DFT results

According to vdW-DF2, CaHfNi10 (P6/mmm) has a density of states within about 0.4 eV of the Fermi level of 1.100 states/eV per atom, a spin polarisation near the Fermi level of -13.54 % and a largest spin moment on one atom of 0.173 μB.
At the PET-OMat-S (machine-learned potential) level, Co3PdSi4 (R3, No. 146) (at 8 gigapascals) shows a volume of 11.3 Å³/atom.